monoclinic Hg₆TeS₂Se₃ (C2) by Stillinger-Weber (force field) (remark: without LO-TO splitting) => highest zone-center phonon 334 cm-1